Simulation summary

- HfS2, sheet, +2.25% biaxial strain in its plane: PBE (remark: without LO-TO splitting) highest-frequency Γ mode without LO–TO splitting 304 cm^-1
- ordered In$_{0.5}$Ga$_{0.5}$Sb (P3m1, trigonal): PET-OMAD-S (machine-learned potential) (remark: without LO-TO splitting) highest-frequency Γ mode without LO–TO splitting 197 cm^-1